Computed values

Task: estimate the rev-vdW-DF2 result for solid Gd(C13H23)3 (C13H23 has SMILES C=C(C=C([CH2-])C(C)(C)C)C(C)(C)C) (molecular crystal, space group P-1, Z = 2 in the primitive cell, hypothetical structure based on the Nd analogue).
Answer: average Gd-C bond distance 2.792 angstrom, shortest intermolecular H···H distance 2.22 angstrom, nearest C–H distance between neighboring molecules 2.84 angstrom and shortest intermolecular C···C distance 3.61 angstrom